Computed values

When a Ga atom (bonded to 4 O at 1.82 to 1.96 Å) in amorphous InGaZnO4 of low density (5.24 g/cm³) (defect-free, quenched sample 3) is calculated with r2SCAN (remark: such values missed their lab check; a learned potential made the glass), the gallium-71 quadrupolar coupling C_Q is 23.0 MHz and the asymmetry η_Q of the quadrupole coupling tensor is 0.28.

We ran LAK on r2SCAN geometries on a Ga atom (bonded to 5 O; 3.42 Å from the defect) at an O vacancy holding one H (charge -1; as H on metal; the missing O was bonded to 1 In, 1 Ga and 2 Zn; nearest metals Zn at 1.4 Å, Ga at 1.6 Å, Zn at 2.3 Å, In at 2.4 Å and Ga at 3.4 Å) in amorphous In-Ga-Zn-O (In:Ga:Zn = 1:3:2) (remark: such values missed their lab check; a learned potential made the glass; it may ionize in a larger cell; metals trap two of the electrons, and in HSE06 such forms are almost never as stable as charge +1) and found that its gallium-71 quadrupolar coupling C_Q is 9.5 MHz.

When a Ga atom (bonded to 6 O; to 5 O without the defect; 3.75 Å from the defect) at an O vacancy holding one H (charge -1; as H on metal; the missing O was bonded to 3 Ga; nearest metals Ga at 1.7 Å, Ga at 1.9 Å, Ga at 2.2 Å, Ga at 2.7 Å and Ga at 3.2 Å) in amorphous Ga₂O₃ (a-Ga₂O₃) is calculated with HSE06 on r2SCAN geometries (remark: such values missed their lab check; a learned potential made the glass; metals trap two of the electrons, and in HSE06 such forms are almost never as stable as charge +1), the gallium-71 quadrupolar coupling C_Q is 23.0 MHz.

When a Ga atom (bonded to 5 O at 1.90 to 1.98 Å) in a-In-Ga-O (cation ratio In:Ga = 1:5) (no defects, quench #2) is calculated with LAK on r2SCAN geometries (remark: such values missed their lab check; a learned potential made the glass), the gallium-71 quadrupolar coupling C_Q is 22.8 MHz.